Within HSE06, O interstitial near the amorphous HfO₂/amorphous InGaZn₄O₇ interface (z = 0.1 Å into a-HfO₂ (z = 0 at interface 2), nearest bonded atoms 1 O at q = +2, 2 Hf and 1 In at q = -2) (remark: one site in one model; one charge is only metastable; the defect moves or rebonds away from this site; its depth differs with its charge; this method missed its lab check) is found to have a 0/-1 CTL referenced to the VBM of amorphous InGaZn₄O₇ of 2.59 eV, an EC − Et (0/-1, a-InGaZn₄O₇) of -0.11 eV, a 0/-1 CTL referenced to the VBM of amorphous HfO₂ of 2.60 eV and an EC − Et (0/-1, a-HfO₂) of 2.95 eV.